DFT results

- Ti5Sn3O (titanium tin oxide) (space group P6_3/mcm), neutral Sn-on-Ti antisite defect (Sn_Ti) (8-fold site), supercell size: 36 atoms: HSE06 N(E) within ~0.4 eV of EF 0.487 states/eV per atom
- Zr2S (space group P63/mmc), Mo substituting for Zr, 1 in 16: r²SCAN+SOC energy of substitution 2.3 eV
- BaCaMn2O5 (barium calcium manganese oxide) (space group P4/mmm), neutral Mn vacancy defect (Vac_Mn), supercell size: 36 atoms: HSE06 (remark: not the ground state) N(E) within ~0.4 eV of EF 0.056 states/eV per atom, spin polarization near EF 100 %, total magnetic moment per cell 25 μB, maximum site-projected spin moment 3.582 μB
- Pt-Zn compound PtZn7 (space group Fm-3m): rev-vdW-DF2 N(E) within ~0.4 eV of EF 0.265 states/eV per atom
- Ba4Sr4Cu3AgSb4 (space group P-43m): PBEsol E_f -0.6 eV atom⁻¹
- Mg-In-Bi compound Mg12In3Bi (space group P4/mmm), neutral C at an interstitial site (C_i), supercell size: 32 atoms: optB86b-vdW (remark: doubtful) N(E) within ~0.4 eV of EF 0.390 states/eV per atom
- Mo5RuIrAl (space group Pmm2), neutral Mo vacancy (site 1 of 3), 32-atom cell: HSE06 N(E) within ~0.4 eV of EF 0.546 states/eV per atom
- V-Ni compound VNi8 (space group I4/mmm), (100) slab, 11.1 Å thin film: MEAM (force field) specific surface energy 2.3 J/m^2
- CdSn2Te3 (space group I4/mmm), (100) surface, 6.6 Å film: HSE06 (remark: doubtful: this k-mesh is coarse for a metal) workfunction 4.4 eV
- Fe-Ga compound FeGa3 (space group P4_2/mnm), Ni at the Ga position (Ni_Ga) (3-fold site), 1 in every 24 substituted: PBEsol (remark: doubtful: the moment doesn't fit the electron count, so bands are partly filled on this k-mesh) total magnetic moment per cell 0.752 μB, maximum site-projected spin moment 0.661 μB
- Mg-Sc-Al compound MgSc2Al9 (space group P4/mmm), neutral Sc vacancy defect (Vac_Sc), 48-atom host supercell, chemical potentials taken from the elemental phases: HSE06 (remark: doubtful: it includes the strain energy of another functional's geometry) formation enthalpy 2.3 eV
- Hf3Zr4TiN8 (hafnium zirconium titanium nitride) (space group P3m1), C at the N position (C_N) (site 2 of 8), 12.5% C substitution: optB86b-vdW N(E) within ~0.4 eV of EF 0.266 states/eV per atom
- LaGaAl2O6 (lanthanum gallium aluminum oxide) (space group P-1): PBEsol shear modulus (VRH average) 64.75 GPa, Hill-averaged Young's modulus 167.6 GPa, Γ-point frequency of the computational cell's topmost phonon branch 810.0 1/cm, Voigt-Reuss-Hill Poisson ratio ν_VRH 0.294, polycrystalline longitudinal elastic wave velocity vl 6.747 km s⁻¹, polycrystalline shear wave velocity 3.643 km s⁻¹
- alpha-Sr2VO4 (space group I4/mmm), Ru substituting for V, 1 in 5: OFR2 N(E) within ~0.4 eV of EF 0.242 states/eV per atom, spin polarization near EF 71.87 %, total magnetic moment per cell 2 μB, maximum site-projected spin moment 0.627 μB
- Rh3Zn2Al (space group Cmmm): PET-OMAD-S (machine-learned potential) (remark: without LO-TO splitting) maximum zone-center phonon frequency (no LO-TO splitting) 325 1/cm
- Ga3Al2P3Sb2 (space group R3m), S substituting for Sb (next to 4 Ga), 1 in 8: r2SCAN lattice constant a 4.040 Å, c 49.65 Å, ⟨dNN⟩ (dopant site, 4-fold coordination) 2.490 Å, relative change in volume per atom -1.200 %